First-principles data

* kesterite Cu2ZnSiS4 (I-4, no. 82): HSE06 hybrid DFT second-order elastic constant C13 64.79 GPa, second-order elastic constant C33 111.2 GPa, second-order elastic constant C44 49.18 GPa, Poisson's ratio (Voigt–Reuss–Hill average) 0.301, aggregate compressional wave velocity V_P 5.667 km/s, transverse acoustic velocity v_T in polycrystalline form 3.025 km/s
* PuGa2 (P6/mmm): DFT-LDA net magnetization 1.8 μB/atom
* AuCu2GaS4 (Ama2, no. 40): PET-OMAD-S (machine-learned potential) bulk elastic modulus 86 GPa
* HgB2C8N8 (P-3m1, no. 164), on the lattice of ZnB2C8N8: r2SCAN+D3(BJ) modulus of rigidity (Hill average) 5.43 GPa, VRH Young's modulus 15.42 GPa, second-order elastic constant C11 36.36 GPa, second-order elastic constant C12 26.66 GPa, second-order elastic constant C13 27.37 GPa
* 15R-SiC (R3m), +2.25% shear strain between [11-20] and [1-100]: AK13 conduction-band effective mass 0.39 m₀; vs measured: unstrained SiC (15R, R3m): electron mass 1 m_e
* Y2V2O7 (Fd-3m, no. 227), +2.25% biaxial strain in the (111) plane, other dimensions held: r2SCAN meta-GGA computed VBM–CBM gap 0.0 eV
* Cd6S2SeTe3 (P3m1, no. 156), -2.4% biaxial strain in the (10-10) plane: DFT (PBEsol) mean atomic volume 29 A^3/atom
* Al9Y3N2 (P-3m1), on the lattice of Al9In3N2: HSEsol DOS within ~0.4 eV of E_F 0.348 states/eV per atom